We ran r2SCAN on orthorhombic CoNi₃V₂Si₆ (space group Fmm2, no. 42) and found that its mass density is 5.338 g/cm³, its mean nearest-neighbour distance is 2.317 Å, its lattice parameter a is 7.585 Å, its b is 7.597 Å, its c is 10.91 Å and its avg. distance from Co to its 8 NNs is 2.320 Å. When triclinic TaNb₂Ru₃Ni₃Cu₃ (space group P1̄, no. 2) is calculated with r2SCAN, the mass density is 10.87 g/cm³, the mean nearest-neighbour distance is 2.573 Å, the lattice parameter a is 5.157 Å, the b is 5.310 Å, the c is 6.512 Å and the avg. distance from Nb to its 12 NNs is 2.659 Å. When rhombohedral MgGa₄P₄S (space group R3m, no. 160) is calculated with r2SCAN, the mass density is 3.670 g/cm³, the mean nearest-neighbour distance is 2.362 Å, the lattice parameter a is 3.871 Å, the c is 48.03 Å and the average of the 4 shortest interatomic distances from the Mg site is 2.458 Å. When K4Au4SeS3 (space group Pm) is calculated with r2SCAN, the mass density is 4.898 g/cm³, the mean nearest-neighbour distance is 2.610 Å, the lattice parameter a is 5.899 Å, the b is 6.135 Å, the c is 10.49 Å and the ∠(a, c) of the conventional cell is 90.63 deg. We ran r2SCAN on Cd2Hg3SSe4 (space group R3m) and found that its mass density is 6.833 g/cm³, its mean nearest-neighbour distance is 2.636 Å, its lattice parameter a is 4.323 Å, its c is 52.90 Å and its average of the 4 shortest interatomic distances from the Hg site is 2.658 Å. We ran r2SCAN on monoclinic HgGa₂PbBr₄ (space group C2/m, no. 12) and found that its mass density is 5.772 g/cm³, its mean nearest-neighbour distance is 2.992 Å, its lattice parameter a is 13.16 Å, its b is 4.352 Å, its c is 9.339 Å and its ∠(a, c) of the conventional cell is 111.2 deg. We ran r2SCAN on orthorhombic Ti₄ZnPt (space group Cmmm, no. 65) and found that its mass density is 7.851 g/cm³, its mean nearest-neighbour distance is 2.731 Å, its avg. distance from Pt to its 8 NNs is 2.732 Å and its avg. distance from Zn to its 8 NNs is 2.732 Å. We ran PBEsol on tetragonal Au₂Sn (space group I4/mmm, no. 139) and found that its mass density is 14.65 g/cm³, its mean nearest-neighbour distance is 2.818 Å, its lattice parameter a is 3.700 Å, its c is 8.490 Å and its average of the 14 shortest interatomic distances from the Sn site is 3.163 Å. When tetragonal La₃SnC (space group I4mm, no. 107) is calculated with PBEsol, the mass density is 6.600 g/cm³, the mean nearest-neighbour distance is 2.591 Å, the lattice parameter a is 4.879 Å, the c is 11.57 Å and the average of the 5 shortest interatomic distances from the C site is 2.467 Å. When monoclinic La₃Y₂LuSe₃S₃ (space group Cm, no. 8) is calculated with r2SCAN, the mass density is 6.262 g/cm³, the mean nearest-neighbour distance is 2.792 Å, the lattice parameter a is 7.021 Å, the b is 12.15 Å, the c is 7.241 Å and the ∠(a, c) of the conventional cell is 108.8 deg. We ran r2SCAN on monoclinic GaB₃As₂BiSb (space group Cm, no. 8) and found that its mass density is 6.386 g/cm³, its mean nearest-neighbour distance is 2.230 Å, its lattice parameter a is 12.50 Å, its b is 3.742 Å, its c is 6.569 Å and its ∠(a, c) of the conventional cell is 99.59 deg. When trigonal BaLaAg₂Sb₂ (space group P3̄m1, no. 164) is calculated with r2SCAN, the mass density is 6.903 g/cm³, the mean nearest-neighbour distance is 3.003 Å, the lattice parameter a is 4.771 Å, the c is 8.977 Å and the average of the 3 shortest interatomic distances from the Ag site is 2.767 Å. We ran r2SCAN on rhombohedral lead metastannate (space group R3̄, no. 148) (remark: doubtful) and found that its mass density is 7.228 g/cm³ and its c is 20.05 Å. When PbSnO3 (phase not stated) is measured, the density is 8.1 g/cm³. We ran HSE06 on monoclinic CsRbKAt₃ (space group C2/m, no. 12) and found that its mass density is 4.394 g/cm³, its mean nearest-neighbour distance is 3.771 Å, its lattice parameter a is 28.16 Å, its b is 5.399 Å, its c is 9.355 Å and its ∠(a, c) of the conventional cell is 109.4 deg. When rhombohedral Os₃RuSe₈ (space group R3̄, no. 148) is calculated with r2SCAN, the mass density is 10.13 g/cm³, the mean nearest-neighbour distance is 2.484 Å, the lattice parameter a is 8.459 Å, the c is 10.34 Å, the avg. distance from Ru to its 6 NNs is 2.489 Å and the avg. distance from Os to its 6 NNs is 2.485 Å. We ran r2SCAN on monoclinic SnSiC (space group Cm, no. 8) and found that its mass density is 5.238 g/cm³, its mean nearest-neighbour distance is 1.914 Å, its lattice parameter a is 11.84 Å, its b is 3.340 Å, its c is 5.557 Å and its ∠(a, c) of the conventional cell is 113.6 deg. When AlTlBi2 (space group I-42d) is calculated with r2SCAN, the mass density is 7.402 g/cm³, the mean nearest-neighbour distance is 2.820 Å, the lattice parameter a is 6.640 Å, the c is 13.21 Å and the average of the 4 shortest interatomic distances from the Al site is 2.766 Å. When orthorhombic Mg₂ZnCdSn₂O₈ (space group Imm2, no. 44) is calculated with HSE06, the mass density is 5.805 g/cm³, the mean nearest-neighbour distance is 2.048 Å, the lattice parameter a is 6.133 Å, the b is 6.300 Å, the c is 8.763 Å and the average of the 6 shortest interatomic distances from the Sn site is 2.074 Å. When cubic AgTl₂AlF₆ (space group Fm3̄m, no. 225) is calculated with HSE06, the mass density is 6.874 g/cm³, the mean nearest-neighbour distance is 2.133 Å, the lattice parameter a is 8.597 Å and the average of the 6 shortest interatomic distances from the Ag site is 2.479 Å. When hexagonal Ti₃MgN₂ (space group P6₃/mmc, no. 194) is calculated with r2SCAN, the mass density is 4.198 g/cm³, the mean nearest-neighbour distance is 2.226 Å, the lattice parameter a is 3.054 Å, the c is 19.19 Å and the average of the 12 shortest interatomic distances from the Mg site is 3.070 Å. We ran r2SCAN on tetragonal Ga₂SbBi (space group I4̄2d, no. 122) and found that its mass density is 6.426 g/cm³, its mean nearest-neighbour distance is 2.684 Å, its lattice parameter a is 6.242 Å, its c is 12.47 Å and its average of the 4 shortest interatomic distances from the Ga site is 2.703 Å. We ran PBEsol on rhombohedral NaBaSrO₆I (space group R3, no. 146) and found that its mass density is 4.411 g/cm³, its mean nearest-neighbour distance is 2.093 Å, its lattice parameter a is 5.955 Å, its c is 17.32 Å and its average of the 9 shortest interatomic distances from the Na site is 2.855 Å. When tetragonal NaLi₃Te₂ (space group P4̄m2, no. 115) is calculated with r2SCAN, the mass density is 3.271 g/cm³, the mean nearest-neighbour distance is 2.890 Å, the lattice parameter a is 4.748 Å, the c is 6.732 Å and the average of the 8 shortest interatomic distances from the Te site is 2.912 Å. We ran r2SCAN on tetragonal In₅PSb₄ (space group I4̄, no. 82) and found that its mass density is 5.486 g/cm³, its mean nearest-neighbour distance is 2.705 Å, its lattice parameter a is 10.14 Å, its c is 6.423 Å and its average of the 4 shortest interatomic distances from the P site is 2.587 Å. We ran r2SCAN on orthorhombic LaRu₂Ge₂N (space group Fmmm, no. 69) and found that its mass density is 7.960 g/cm³, its mean nearest-neighbour distance is 2.215 Å and its mean Ge NN distance is 1.867 Å. We ran PBEsol on monoclinic RbKTe₅ (space group Cm, no. 8) and found that its mass density is 4.905 g/cm³, its mean nearest-neighbour distance is 3.095 Å, its lattice parameter a is 11.20 Å, its b is 9.005 Å, its c is 5.794 Å and its ∠(a, c) of the conventional cell is 117.9 deg. We ran r2SCAN on monoclinic In₂HfBr₆ (space group C2/m, no. 12) and found that its mass density is 4.945 g/cm³, its mean nearest-neighbour distance is 2.776 Å, its lattice parameter a is 12.84 Å, its b is 7.454 Å, its c is 7.716 Å and its ∠(a, c) of the conventional cell is 126.2 deg. We ran r2SCAN+D3(BJ) on trigonal Hf₃SnS₈ (space group P3̄m1, no. 164) and found that its mass density is 5.559 g/cm³, its mean nearest-neighbour distance is 2.549 Å, its lattice parameter a is 7.292 Å, its c is 5.908 Å, its avg. distance from Hf to its 6 NNs is 2.548 Å and its avg. distance from Sn to its 6 NNs is 2.567 Å. We ran r2SCAN on magnesia (under uniaxial strain of +1% in the [001] direction) and found that its mass density is 3.607 g/cm³, its mean nearest-neighbour distance is 2.093 Å, its shortest O–neighbor distance in the first coordination shell is 2.093 Å, its maximum distance from O to its first-shell neighbors is 2.118 Å and its average transverse strain is -0.226 %. When unstrained MgO (Fm-3m) is measured, the density is 3.579 g/cm³ (single crystal, 298 K). When Ag2CuAl3 (space group Cmmm) is calculated with r2SCAN, the mass density is 6.492 g/cm³, the mean nearest-neighbour distance is 2.724 Å, the lattice parameter a is 4.009 Å, the b is 11.98 Å, the c is 3.837 Å and the average of the 14 shortest interatomic distances from the Ag site is 2.954 Å. We ran PBEsol on monoclinic calcium tungsten oxide (space group P2/c, no. 13) and found that its mass density is 6.285 g/cm³, its mean nearest-neighbour distance is 1.916 Å, its lattice parameter a is 5.151 Å, its b is 5.737 Å, its c is 5.161 Å and its ∠(a, c) of the conventional cell is 94.03 deg. In the lab, CaWO4 (scheelite, I41/a) shows a density of 6.1 g/cm³ (single crystal). When monoclinic La₂Zn₃Hg₃Si₂ (space group C2, no. 5) is calculated with r2SCAN, the mass density is 8.933 g/cm³, the mean nearest-neighbour distance is 2.658 Å, the lattice parameter a is 6.172 Å, the b is 11.00 Å, the c is 6.198 Å and the ∠(a, c) of the conventional cell is 90.30 deg.